First-principles data

[HSE06] cubic RbNiF3 (#221), substitutional Fe impurity at the Ni site, site fraction 1/6: calculated widest gap near the Fermi level = 2.851 eV, calculated gap between filled and empty levels = 2.670 eV, net spin moment of the cell = 2 μB, largest spin moment on one atom = 3.704 μB
[PET-OMAD-S (machine-learned potential)] MgHfPt2SbAs (Fdd2): formation energy = -0.79 eV per atom
[PBEsol+DMFT] Co2AgAl (#156): largest lasting moment of a d shell in the paramagnet = 1.299 μB, largest instantaneous moment of a d shell = 1.779 μB, mass enhancement of the quasiparticles = 3.114
[HSE06] Y3CuZn2 (#123), (101) slab, film thickness 9.9 Å: density of states within about 0.2 eV of the Fermi level = 0.696 states/eV per atom
[HSE06] ordered Mg0.5Zn0.5S (#31), substitutional Al impurity at the Zn site, site fraction 1/16: calculated widest gap near the Fermi level = 3.604 eV, largest spin moment on one atom = 0.023 μB
[r²SCAN] V2CrCo (#123), (110) slab, film thickness 6.1 Å (remark: doubtful): net magnetic moment = 0.29 μB per atom
[TASK] Sn2S3Se (C2/m), sheet, 1 layer: calculated band gap = 1.85 eV
[r2SCAN+SOC] Ta4AlB10 (#191): formation energy = -0.55 eV per atom
[PBEsol+SOC] CoPtNi2Al4 (#99), (110) slab, film thickness 4.1 Å (remark: doubtful: it includes the strain energy of another functional's geometry): surface energy = 1.92 J/m²
[r2SCAN+rVV10] BaMnP2Se8 (#147) (remark: doubtful: it includes the strain energy of another functional's geometry): formation energy = -0.61 eV per atom
[r²SCAN] CoCu4Al5 (C2/m), (010) surface, 4.0 Å film: surface energy = 1.50 J/m²
[TM] In4GaP4As (#44), (100) slab, film thickness 6.2 Å: ionization potential = 5.06 eV
[HSE06] Ta3Nb5As3P5 (P1), S substituting for P (next to 6 Nb), 1 in 10 (remark: doubtful: it includes the strain energy of another functional's geometry): substitution energy = -0.01 eV
[r²SCAN] Ba2Ru7O18 (#2) (remark: doubtful): density of states within about 0.4 eV of the Fermi level = 0.339 states/eV per atom, spin polarisation near the Fermi level = -14.96 %, largest spin moment on one atom = 1.286 μB
[MACE-MPA-0 (machine-learned potential)] MgRh2PdB (P2/m), Li substituting for Pd, 1 in 6: substitution energy = 0.30 eV
[HSE12s] Ba2CaCu2ZnO6 (#123), (101) slab, film thickness 3.7 Å (remark: doubtful: it includes the strain energy of another functional's geometry): surface energy = 0.64 J/m²